[HSE06] orthorhombic CdZr2O5 (Cmcm, #63): mean atomic volume = 15 Å³/atom